H_i in a-Ga-Zn-O (Ga:Zn = 5:1) (E_F at the CBM, referenced to ½H₂) was studied in HSE06 (relaxed in HSE06) (remark: a learned potential made the glass; the activation energy is too high, to judge by measurements), where its sample-to-sample σ of the lowest-site formation energy plus long-range migration barrier, q = +1 equals 0.14 eV.
interstitial H in amorphous InGaZnO4 (Fermi level at the conduction band minimum, against ½H2) was studied in HISS (remark: a learned potential made the glass; the activation energy is too high, to judge by measurements), where its sample-to-sample σ of the lowest-site formation energy plus long-range migration barrier, q = +1 equals 0.12 eV.
Within HISS, O-vacancy defect in an a-Ga-Zn-O film composition of Ga:Zn = 2:1 (atomic) (E_F at the CBM, referenced to ½O₂) (remark: a learned potential made the glass; not checked against measurements) is found to have a sample-to-sample σ of the lowest-site formation energy plus long-range migration barrier, q = +2 of 0.20 eV.
hydrogen interstitial defect in amorphous In-Ga-Zn oxide of metal composition In:Ga:Zn = 4:2:3 (E_F at the CBM, referenced to ½H₂) was studied in r²SCAN (remark: a learned potential made the glass; the activation energy is too high, to judge by measurements), where its sample-to-sample σ of the lowest-site formation energy plus long-range migration barrier, q = +1 equals 0.10 eV.
oxygen vacancy in amorphous In–Ga–Zn–O (In:Ga:Zn = 2:1:2) (E_F at the CBM, referenced to ½O₂) was studied in r²SCAN (remark: a learned potential made the glass; not checked against measurements), where its sample-to-sample σ of the lowest-site formation energy plus long-range migration barrier, q = +2 equals 0.12 eV.
hydrogen interstitial defect in amorphous In-Ga-Zn oxide of metal composition In:Ga:Zn = 2:1:1 (E_F at the CBM, referenced to ½H₂) was studied in HSE06 (relaxed in HSE06) (remark: a learned potential made the glass; the activation energy is too high, to judge by measurements), where its sample-to-sample σ of the lowest-site formation energy plus long-range migration barrier, q = +1 equals 0.08 eV.
Within r²SCAN, oxygen vacancy in amorphous In–Ga–Zn–O (In:Ga:Zn = 1:4:1) (E_F at the CBM, referenced to ½O₂) (remark: a learned potential made the glass; not checked against measurements) is found to have a sample-to-sample σ of the lowest-site formation energy plus long-range migration barrier, q = +2 of 0.29 eV.
Within r²SCAN, H_i in a-In-Zn-O (In:Zn = 5:1) (E_F at the CBM, referenced to ½H₂) (remark: a learned potential made the glass; the activation energy is too high, to judge by measurements) is found to have a sample-to-sample σ of the lowest-site formation energy plus long-range migration barrier, q = +1 of 0.10 eV.